1. MoTc2Si (molybdenum technetium silicide) [Fm-3m]: revTPSS mass per unit volume 9.63 g/cm³, density of states at the Fermi energy 0.50 per eV per atom
2. Ca7Mn8SbTe8O48 [P1]: r²SCAN+U mass per unit volume 4.87 g/cm³, energy relative to competing phases 25 meV per atom
3. AlTiVO4 (aluminum titanium vanadium oxide) [Imma]: DFT-r2SCAN mass per unit volume 4.40 g/cm³, energy relative to competing phases 16 meV per atom, E_coh 6.44 eV atom⁻¹
4. Be3GePN5 [P-4]: DFT-r2SCAN mass per unit volume 4.01 g/cm³, energy relative to competing phases 25 meV per atom, E_coh 5.24 eV atom⁻¹
5. silicon monoselenide [Pnma], non-spin-polarized: DFT-r2SCAN mass per unit volume 3.85 g/cm³, E_coh 3.55 eV atom⁻¹
6. LiY2Mg10Si (lithium yttrium magnesium silicide) [P4/nmm]: DFT-r2SCAN mass per unit volume 2.37 g/cm³, energy relative to competing phases 97 meV per atom, E_coh 2.35 eV atom⁻¹, density of states at the Fermi energy 0.55 per eV per atom
7. Sr29La2O32 (strontium lanthanum oxide) [C2/m]: DFT-r2SCAN mass per unit volume 5.03 g/cm³, energy relative to competing phases 20 meV per atom, E_coh 5.41 eV atom⁻¹
8. LiGdHg22Cd8S32 [P-42m]: DFT-r2SCAN mass per unit volume 6.53 g/cm³, energy relative to competing phases 43 meV per atom, E_coh 2.31 eV atom⁻¹